DFT results

Crystal, Case, Theory, Remark, Si-Cl distance at the transition state (a bond that the reaction forms) [Å], O-H distance at the transition state (a bond that the reaction forms) [Å], Cl-H distance at the transition state (a bond that the reaction breaks) [Å], Si-O distance at the transition state (a bond that the reaction breaks) [Å]
"amorphous Si2N2O with 1.7 × 10¹⁴ NH2/cm², 3.4 × 10¹⁴ OH/cm² and 3.4 × 10¹⁴ NH/cm²", "etch step (*NH)2(*O)Si(OH) + HCl(g) → (*NH)2SiCl(OH) + *OH (HCl breaking the Si-O back bond), cleavage of the 1.66 Å bond of the Si initially coordinated by O at 1.62 and 1.66 Å and N at 1.70 and 1.73 Å, cell area 1.18 nm²", r²SCAN+rVV10, "one patch of a glass that a learned potential made; one site of one small amorphous model; the saddle covers only a later part of the step; the surface is metastable, as it has a lower form", 2.37, 0.98, 2.64, 2.17